BaGdO3 [Imma]; DFT (r2SCAN); dν/dP of the highest-wavenumber mode 6.6 cm-1/GPa; γ_i of the highest-frequency mode 1.19; γ_min for phonon modes with ω ≥ 50 cm-1 0.32; B 103 GPa
RbCu2TaTe4 [Ama2]; HSE06 + spin-orbit coupling; S_a (undoped, 900 K) 680 uV/K; S_b (undoped, 900 K) 472 uV/K; intrinsic S_cc(900 K) 239 uV/K
NiAs-type AlAs [P63/mmc]; DFT (r2SCAN); vibrational free energy at 50 K 35 meV per atom; vibrational free energy at 100 K 32 meV per atom; vibrational free energy at 200 K 16 meV per atom; vibrational free energy at 298 K -11 meV per atom; vibrational free energy at 600 K -135 meV per atom; vibrational free energy at 1000 K -358 meV per atom
EuIBr [Pnma], at 300 K; r2SCAN+rVV10; phonon frequency at which cumulative κ_lat reaches 50% of the total 37 cm^-1; phonon frequency at which cumulative κ_lat reaches 90% of the total 75 cm^-1